Calculated properties

formula & space group & system & theory & formation energy [eV] \\
\hline
Sr₂PdIn₂Sn₄ & I4/mmm, no. 139 & neutral Pd self-interstitial (Pdᵢ), 36 atoms per supercell, pure elements as reference & r2SCAN & -0.04 \\